Simulation summary

r2SCAN meta-GGA predicts that the GaHf5Ge3(10-10) surface (P6_3/mcm, #193) has a work function φ of 4.4 eV.
r2SCAN meta-GGA gives the (100) surface of TiFeSb (F-43m) a work function φ of 3.3 eV.
r2SCAN meta-GGA predicts that the Ir3Ru3V(21-31) surface (P6_3/m, #176) has a work function φ of 5.0 eV.
r2SCAN meta-GGA predicts that the Al6Ru2Ni3(001) surface (I4/mmm, #139) (spin-paired calculation) has a work function φ of 3.0 eV.